Simulation summary

With r²SCAN, we obtain for ordered Ba$_{0.5}$Ca$_{0.5}$Si$_{2}$ (space group Pbam, no. 55) a V/N of 23.7 Å^3/atom. With r²SCAN+rVV10, we obtain for CsBiS$_{2}$ (space group R-3m, no. 166) a V/N of 30.1 Å^3/atom. With r²SCAN, we obtain for NbPtCu$_{4}$ (space group F-43m, no. 216) a V/N of 12.8 Å^3/atom. With r²SCAN+rVV10, we obtain for SrCaAt4 (space group P2/m) a V/N of 45.5 Å^3/atom. Calculations on MnRh$_{4}$Zn$_{5}$ (space group C2/m, no. 12) with r²SCAN yield a V/N of 13.5 Å^3/atom. With r²SCAN, we obtain for Ac$_{2}$SeSF$_{2}$ (space group P-3m1, no. 164) a V/N of 22.4 Å^3/atom. With r²SCAN, we obtain for MgAg$_{3}$ZnGa (space group P2$_{1}$/m, no. 11) a V/N of 17.0 Å^3/atom. With r²SCAN, we obtain for YPd$_{3}$Cu$_{2}$ (space group P6/mmm, no. 191) a V/N of 16.5 Å^3/atom. With r²SCAN, we obtain for SrLa$_{2}$TiN$_{4}$ (space group Cmcm, no. 63) a V/N of 17.7 Å^3/atom. Calculations on ZnSiF$_{6}$·6H$_{2}$O (space group R-3, no. 148) with r²SCAN+rVV10 yield a V/N of 8.6 Å^3/atom. With r²SCAN+U+rVV10, we obtain for PbMn$_{2}$I$_{6}$ (space group C2/m, no. 12) a V/N of 37.1 Å^3/atom. Calculations on Cs$_{2}$EuNb$_{6}$Br$_{18}$ (space group R-3, no. 148) with r²SCAN+rVV10 yield a V/N of 28.7 Å^3/atom.